Simulation summary

r2SCAN+rVV10 predicts that orthorhombic ZnCs2GeS4 (space group Fddd) has an energy above the ground-state hull of 0.0 meV atom⁻¹, a cohesive energy Ec of 3.57 eV per atom and a crystal density of 3.67 g/cm³. r2SCAN shifted to the HSE06 gap with spin–orbit coupling gives orthorhombic SnPbCd2Cs4 (space group Amm2) a theoretical energy difference ΔE (absorption onset minus band gap) of 0.27 eV, an absorption threshold for vertical transitions at α = 10 μm⁻¹ of 1.43 eV, a coefficient of direct absorption for 589 nm light of 52 per μm and a maximum theoretical PV efficiency for a 0.5-micrometer-thick absorber (direct absorption only) of 17.6 %.